zinc-blende AlAs in F-43m, interstitial Zn by G0W0 from r2SCAN + r2SCAN relaxation energies (remark: a lower state may be missing; not converged with the cell's size; not checked against measurements) -> ε(2+/0) − Ev 1.45 eV
zinc-blende SiGe, Co interstitial (Co_{i}), chemically ordered alloy, most stable configuration at every charge state by DD-r2SCAN (remark: the spin is unsure; not checked against measurements) -> ε(+/0) − Ev 0.92 eV, pressure dependence of the (+1/0) level above EV, d(ET − EV)/dP -2 meV/GPa, pressure coefficient of EC − ε(+1/0) -15 meV/GPa
rutile titanium(IV) oxide in P4_2/mnm, Ag on the Ti site (Ag_{Ti}), net magnetization 1 μB (q = -2), 0 μB (q = -3) by HISS (remark: depends on the cell's size; this method missed its lab check) -> ε(2-/3-) − Ev 2.41 eV, Ec − ε(2-/3-) 1.74 eV
rutile SnO2 in P42/mnm, Se on O's site by r2SCAN with HSE06 band edges (remark: the host's gap may be too narrow) -> ε(+/0) − Ev 1.50 eV, Ec − ε(+/0) 1.35 eV